Calculated properties

formula  system  theory  remark  total electron impact ionisation cross-section at 100 eV [Å²]  total electron impact ionisation cross-section at 200 eV [Å²]  total electron impact ionisation cross-section at 500 eV [Å²]  total electron impact ionisation cross-section at 1000 eV [Å²]
gaseous GaMe(OMe)2  name: dimethoxo(methyl)gallium  binary-encounter-Bethe (BEB) theory on G0W0 levels//ωB97X-D3(BJ)  not checked against measurements  15.7  13.0  8.07  5.04
gaseous CuCl(OH)  name: chloro(hydroxo)copper  binary-encounter-Bethe (BEB) theory on G0W0 levels//ωB97X-D3(BJ)  not checked against measurements  8.28  7.35  4.88  3.14
gaseous AlCl3(PMe3)  name: trichloro(trimethylphosphine)aluminium  binary-encounter-Bethe (BEB) theory on G0W0 levels//ωB97X-D3(BJ)  not checked against measurements  24.7  18.9  10.7  6.41
gaseous B2Cl4  name: diboron tetrachloride  binary-encounter-Bethe (BEB) theory on G0W0 levels//ωB97X-D3(BJ)  not checked against measurements  15.9  12.3  7.01  4.20
gaseous SiF3I  name: trifluoroiodosilane  binary-encounter-Bethe (BEB) theory on G0W0 levels//ωB97X-D3(BJ)  not checked against measurements  9.98  8.33  5.14  3.19
gaseous HfF4(py)  name: tetrafluoro(pyridine)hafnium  binary-encounter-Bethe (BEB) theory on G0W0 levels//ωB97X-D3(BJ)  not checked against measurements  20.5  17.6  11.0  6.86
gaseous FeO(OH)2  name: dihydroxooxoiron  binary-encounter-Bethe (BEB) theory on G0W0 levels//ωB97X-D3(BJ)  not checked against measurements  9.12  8.16  5.34  3.40
gaseous MoCl5(OSiMe3)  name: pentachloro(trimethylsiloxo)molybdenum  binary-encounter-Bethe (BEB) theory on G0W0 levels//ωB97X-D3(BJ)  not checked against measurements  35.5  27.6  15.9  9.56